Be2RuPt (P4/mmm, No. 123), [100]–[001] shear strain: +1.2%
functional: GGA-PBEsol
mean distance to the closest neighbouring atom: 2.389 Å
shortest bond length from Be to its first coordination sphere: 2.375 Å
distance from beryllium to the furthest atom in its first coordination sphere: 2.907 Å

FeCo2Pt (C2/m, No. 12)
functional: GGA-PBEsol
volume per atom: 12 Å3/atom

MoSi2-type Au2Al (I4/mmm)
functional: r²SCAN
enthalpy of formation: -0.3 eV atom⁻¹
experiment: Au2Al (phase not stated): formation enthalpy = -25 kcal/mol, or -0.361 eV/atom (298 K)

Ga2S2Te (I41md, No. 109), -3.6% biaxial (001) strain at constant perpendicular cell length
functional: GGA-PBEsol
remark: doubtful
energy difference ΔE with respect to the unstrained lattice: 16.76 meV atom⁻¹

CoNiSi4 (P4/nmm, No. 129), [001]–[100] shear strain: +1.8%
functional: RPBE
density of electronic states g(E) within roughly 0.4 eV on either side of the Fermi level: 0.224 states/eV per atom
energy difference ΔE with respect to the unstrained lattice: 1.327 meV atom⁻¹
shear stress: 1.750 GPa

BaSrTi2O6 (Fm-3m, No. 225), uniaxially strained by -3% along [001]
functional: rigid-ion Morse (force field)
energy difference ΔE with respect to the unstrained lattice: 5.801 meV atom⁻¹
uniaxial tensile stress (negative in compression): -5.120 GPa

MnCoPd2 (Pmmm, No. 47), +2.4% biaxial strain parallel to (100)
functional: GGA-PBE
a-axis lattice constant: 2.727 Å
lattice constant b: 3.811 Å
cell length c: 5.597 Å
volumetric mass density: 9.328 g/cc
mean distance to the closest neighbouring atom: 2.714 Å
shortest bond length from Mn to its first coordination sphere: 2.727 Å

PtNiSi (F-43m, No. 216), under 5 GPa
functional: PET-OMat-S (machine-learned potential)
volume per atom: 14 Å3/atom